Formula, Symmetry, Case, Functional, Remark, Result
ordered Sn0.5Ge0.4Si0.1, Cm, "neutral Sn vacancy (site 5 of 5), 30 atoms per supercell, pure elements as reference", DFT (LDA), doubtful: it includes the strain energy of another functional's geometry, defect formation energy 2.6 eV
CrRh3(111) slab, Pm-3m, 4.3 Å thick, PBEsol+SOC, -, vacuum work function 5.0 eV
PdCu2Se4, Imma, "neutral Pd vacancy, supercell size: 28 atoms", DFT-r2SCAN, -, D(E) averaged from about 0.4 eV below to about 0.4 eV above E_F 0.521 states/eV per atom
RbAcIn2Br6, R3, "substitutional Zn on the In site (site 1 of 2), 1-in-6 replacement", DFT-r2SCAN, -, total magnetic moment per cell 1 Bohr magnetons; largest atomic spin magnetic moment 0.359 Bohr magnetons
KTl2AgH4, Imm2, -, DFT-PBEsol, -, frequency of the highest optical mode at Γ in the computed cell 1271 1/cm; median energy of optical transitions 3.252 eV
ordered ScSe0.8S0.2(100) slab, I4/m, 8.5 Å thick, WC, doubtful: it includes the strain energy of another functional's geometry, surface energy 0.9 J/m²
Ta3ZnC2, P63/mmc, "substitutional Ti on the Ta site (6-fold site), 1-in-24 replacement", DFT-HSE06, -, D(E) averaged from about 0.4 eV below to about 0.4 eV above E_F 0.298 states/eV per atom
LaCe3Pt16In4, P-43m, -, DFT-PBEsol, -, mixing enthalpy with respect to F-43m CePt4In and F-43m LaPt4In 1.834 meV per atom